[DFT-PBEsol] monoclinic WMoSi4 (tungsten molybdenum silicide) [C2/m], -2% biaxial strain in the (001) plane: longest W bond length in the first coordination shell = 2.598 angstrom, strain along the (001) plane normal = 1.016 %
[DFT-r2SCAN] hexagonal Ta4WN5 (tantalum tungsten nitride) [P-6m2], +2% uniaxial strain along [0001], other dimensions held: DOS within ~0.2 eV of EF = 0.243 states/eV per atom, strain energy per atom = 10.04 meV/atom, uniaxial stress (+ tensile, − compressive) = 14.81 GPa
[HSEsol] hexagonal La2ZrN2S2 [P-6m2]: calculated smallest direct gap = 1.078 eV
[PBE+D4] As2Te3 [C2/m]: G_VRH = 25.20 GPa, VRH Young's modulus = 61.00 GPa, Poisson's ratio νH in the Hill approximation = 0.210